Compound & System & Theory & Density of states within about 0.2 eV of the Fermi level [states/eV per atom] & Mean Fermi velocity [10⁵ m/s] & Energy relative to the unstrained cell [meV/atom] & Mean in-plane stress, positive in tension [GPa] \\
\hline
WC-type CrC & -1% equibiaxial strain in (0001) & rSCAN & 0.289 & 3.897 & 3.934 & -7.428 \\